Simulation summary

Formula	Symmetry	System	Functional	Remark	Result
MgSnTe2	R-3m	-	DFT-PBEsol	-	lowest optical phonon at the zone centre (negative if imaginary) 68.09 cm⁻¹
ordered In₀.₅Ga₀.₅S₀.₂₅Te₀.₇₅	P3m1	(0001) in-plane biaxial strain of +3%	PET-OMAD-S+D3(BJ) (machine-learned potential)	-	energy relative to the unstrained cell 12.12 meV/atom; mean in-plane stress, positive in tension 2.153 GPa
ε-Ag₃Sn	-	(001) in-plane biaxial strain of -2%	DFT-r2SCAN	without LO-TO splitting	top optical phonon 164 cm-1
ordered AlAs₀.₂Sb₀.₈	R3m	uniaxial strain ∥ [11̄00]: +3%	DFT-r2SCAN	-	lowest optical phonon at the zone centre (negative if imaginary) 40.39 cm⁻¹
ordered Hf₀.₇₅Ti₀.₂₅RhP	P4̄3m	-	DFT-HSE06	-	lowest optical phonon at the zone centre (negative if imaginary) 113.5 cm⁻¹
Zn₃STe₂	P3m1	-	DFT-PBEsol	without LO-TO splitting	top optical phonon 301 cm-1
Sr2PtH4	I4/mmm	+2% biaxial strain in the (001) plane	DFT-HSE06	-	strain normal to the (001) plane -1.039 %
Bi₂SbAsSe₂Te₄	Pm	-	rVV10	-	volume 32.1 Å³/atom